Calculated properties

HSE06-D3(BJ)//r2SCAN+rVV10 predicts that the reaction H* + H* → H2(g) (recombinative desorption) at neighbouring atoms of two dimers in one row (Si-H and Si-H) on H/Si(001)-(2×1) with one subsurface Sb atom under the active site (2.36 nm² slab cell) (remark: not checked against measurements; its electronic state is in doubt) has a reaction energy including product desorption of 1.13 eV, a ΔE(ads. products), pre-desorption reaction energy of 1.07 eV and a desorption energy of the volatile product of 0.07 eV.